DFT results

- (0001)-oriented β-Si3N4 with 6.0 NH2 and 6.0 NH surface species per nm², band of the symmetric N-H stretch of weakly hydrogen-bonded NH2 bonded to Si (one mode per cell) at the reacting site after the step N-H* + SiMe3Cl → N-SiMe2Cl* + CH4, 1.5 nm² cell: rev-vdW-DF2 (remark: not checked against measurements; the product may have lower forms) infrared intensity (per cell, field normal to the surface) 5.9 km/mol
- pristine Si(001)(2×1), band of the Si-H stretch of SiH3 bonded to Sn (one mode per cell) at the reacting site after the step SiH4(g) → SiH3* + H* (at the two atoms of one dimer (bare Si and bare Sn)), 2.4 nm² cell: PBEsol (remark: not checked against measurements; the product may have lower forms; rough, from few k-points) infrared intensity (per cell, summed over both in-plane directions) 43 km/mol
- (101) surface of α-cristobalite SiO2 with 4.9 Q³ silanols/nm², band of the Si-O stretch of OH bonded to Hf and Si (mixed with the motion of the slab's own bonds; one mode per cell) at the reacting site after the step Hf-O-H* + SiCl4 → Hf-O-SiCl3* + HCl (earlier: HfCl4 binds at O-H and loses Cl as HCl, then H2O replaces the grafted group's Cl with OH, releasing HCl (three times)), 1.6 nm² cell: r²SCAN+rVV10 (remark: not checked against measurements; the product may have lower forms) infrared intensity (per cell, field normal to the surface) 52 km/mol
- HfO2(-111) (monoclinic, hydroxylated, terminal OH 2.3/nm², bridging OH 2.3/nm²), band of the bend of OH bonded to two Hf (the highest in wavenumber of 3 such; one mode per cell) at the reacting site after the step OH* + EtSH → SEt* + H2O, 1.3 nm² cell: PBEsol (remark: not checked against measurements; the product may have lower forms; rough, from few k-points) infrared intensity (per cell, summed over both in-plane directions) 100 km/mol
- hydroxyl-terminated α-Al2O3(0001) (15.3 μ-OH/nm²), band of the O-H stretch of OH bonded to two Al (mixed with the O-H stretch of weakly hydrogen-bonded OH bonded to two Al; one mode per cell) at the reacting site after the step O-H* + SiH2Cl2 → O-SiH2Cl* + HCl, 1.4 nm² cell: PBEsol (remark: not checked against measurements; the product may have lower forms; rough, from few k-points) infrared intensity (per cell, summed over both in-plane directions) 160 km/mol
- H-passivated Si0.5Ge0.5(100)-2×1 surface with one H atom per dimer atom, band of the bend of GeH bonded to three Si (2 modes per cell) at the reacting site after the step Si-H* + MoO2Cl2 → Si-MoO2Cl* + HCl, 1.2 nm² cell: rev-vdW-DF2 (remark: not checked against measurements; one random arrangement of the alloy; the product may have lower forms) infrared intensity (per cell, field normal to the surface) 0.2 km/mol